Computed values

Crystal	System	Theory	Remark	Result
Si(100)-(2×1):H (one H per dimer atom)	reaction Si-H* + PCl3 → Si-PCl2* + HCl (ligand exchange on a hydrogen-ended surface), 1.18 nm² cell	r2SCAN+rVV10	so low a frequency is only rough	lower bound on the magnitude of the unstable-mode frequency at the transition state 191 cm^-1
α-cristobalite SiO2(101) with 4.9 Si-CH3 per nm²	etch step (*O)3Si(CH3) + HF(g) + H2O(g) → (*O)3SiF + CH4(g) + H2O(g) (HF replacing CH3, with H2O as the proton's relay), 1.63 nm² cell	r2SCAN+rVV10	-	lower bound on the wavenumber of the unstable (imaginary) mode at the TS 794 cm^-1
Si0.5Ge0.5(100)-(2×1), with one Cl on each dimer atom	etch step (*Si)GeCl3 + *Si-Cl → *Si-*Si + GeCl4(g), where the two that stay were already bonded before the step (GeCl4 leaving, with a neighbour's Cl; once the site has reacted with 2 HCl), at the Ge that starts bonded to Cl at 2.15, Cl at 2.16, Cl at 2.16 and Si at 2.45 Å, whose 2.45 Å bond breaks, 1.22 nm² cell	r2SCAN+rVV10	includes the strain of a crowded layer; one random arrangement of the alloy; the saddle covers only part of the step; so low a frequency is only rough	lower bound on the wavenumber of the unstable (imaginary) mode at the TS 173 cm^-1